Calculated properties

Q: What does r2SCAN give for a Zr_{Ta} center in perovskite TaKO3 (on 1 of 8 sublattice sites) (remark: doubtful)?
A: The total magnetic moment per cell is 0.333 Bohr magnetons and the largest atomic spin magnetic moment is 0.032 Bohr magnetons.

Task: estimate the HSE06 result for the (0001) surface of BaMo3Se3 [P63/m] (11.2 Å film).
Answer: mean density of states in a window of roughly ±0.2 eV centred on E_F 0.299 states/eV per atom

Q: What does HSE12s give for the (110) surface of TaW2Mo [P4mm] (6.7 Å film) (remark: doubtful: it includes the strain energy of another functional's geometry)?
A: The surface energy γ is 3.65 J/m².

Q: What does GW (G₀W₀@r²SCAN) give for a B_{C} center in ZnBaCO3F2 [P63/m, No. 176] (x_B = 16.7%)?
A: The computed widest gap in the density of states around E_F is 4.965 eV and the computed occupied-unoccupied gap is 2.761 eV.